Calculated properties

DFT (r2SCAN) gives Hg5S4Se (I4/mmm) a ρ of 9.256 g/cc, an average distance from each atom to its closest neighbor of 2.740 Å, a lattice parameter a of 3.937 Å, a lattice parameter c of 28.02 Å and a Hg-site bond length averaged over the 6 nearest neighbours of 2.790 Å.